compound  system  functional  remark  grafting energy per molecule from the vapour onto the ungrafted surface (favourable when negative) [eV]
clean AlN(10-10)  ordered monolayer of the phosphonic acid C4H11O3P (R-PO(OH)2 → RPO3H* + H*, R = butyl, H* on a surface anion), 4.32 molecules per nm², 2 per cell  BEEF-vdW on rev-vdW-DF2 geometries  not checked against measurements; protons moved, so the layer isn't quite the equation's product; the molecules pull a cation off the surface, and may etch it  -5.50